MgCd₄HgTe₆ (Cm) | DFT-r2SCAN | lattice constant a 15.35 Å | lattice constant b 4.632 Å | lattice constant c 13.07 Å